Simulation summary

Q: What does r²SCAN+rVV10 with HSE06 band edges give for tetragonal PdSe(100) on top of α-GaGeTe(0001)?
A: The ΔE_v (PdSe relative to GaGeTe) is -0.43 eV and the ΔE_c (PdSe relative to GaGeTe) is -0.32 eV.

Task: estimate the r²SCAN+rVV10 with HSE06 band edges result for chalcopyrite MgGeP₂(110) on top of tetragonal AgGaSe₂(110), lattice match 2 (remark: this method missed its lab check).
Answer: ΔE_v (MgGeP₂ relative to AgGaSe₂) -0.07 eV and ΔE_c (MgGeP₂ relative to AgGaSe₂) 0.62 eV

Q: What does r²SCAN+rVV10 with HSE06 band edges give for orthorhombic Sr₃Sn₂O₇(100) on top of cubic MgS(100)?
A: The ΔE_v (Sr₃Sn₂O₇ relative to MgS) is -1.95 eV and the ΔE_c (Sr₃Sn₂O₇ relative to MgS) is -1.65 eV.

Q: What does r²SCAN+rVV10 with HSE06 band edges give for cubic ZnS(110) on top of monoclinic LuTaO₄(010)?
A: The ΔE_v (ZnS relative to LuTaO₄) is 2.55 eV and the ΔE_c (ZnS relative to LuTaO₄) is 0.25 eV.

Q: What does r²SCAN+rVV10 with HSE06 band edges give for I41/amd ScVO4(101) on Pa-3 PtP2(110)?
A: The ΔE_v (ScVO₄ relative to PtP₂) is -2.70 eV and the ΔE_c (ScVO₄ relative to PtP₂) is -0.32 eV.

Task: estimate the r²SCAN+rVV10 with HSE06 band edges result for orthorhombic Ag₂O₃(110) on top of cubic AlAs(110).
Answer: ΔE_v (Ag₂O₃ relative to AlAs) -1.11 eV and ΔE_c (Ag₂O₃ relative to AlAs) -1.39 eV

Q: What does r²SCAN+rVV10 with HSE06 band edges give for R-3m CdCl2(0001) on P63mc ZnO(0001)A?
A: The ΔE_v (CdCl₂ relative to ZnO) is -1.80 eV and the ΔE_c (CdCl₂ relative to ZnO) is 0.54 eV.

Q: What does HSE06 hybrid DFT give for I-42d CuAlS2(101) on I-42d CuGaS2(101), fit 3 (remark: this method missed its lab check)?
A: The ΔE_v (CuAlS₂ relative to CuGaS₂) is -0.25 eV and the ΔE_c (CuAlS₂ relative to CuGaS₂) is 0.69 eV.